r2SCAN run on Y5Sc (Amm2) finished: magnetic moment on the scandium atom = 0.59 μ_B
r2SCAN run on Ag2HgIrF8 (P2/m) finished: average spin moment per Ir atom including induced moments = 1 μ_B
r2SCAN run on OsOF3 (P212121) finished: energy above hull (E_hull) = 0.0 meV/atom, cohesive energy = 4.47 eV atom⁻¹, density ρ = 7.20 g/cm³, heat of formation with spin-orbit effects included = -1.760 eV atom⁻¹
HSE06 run on BaSr2As6 (Cmmm) finished: calculated Eg = 0.00 eV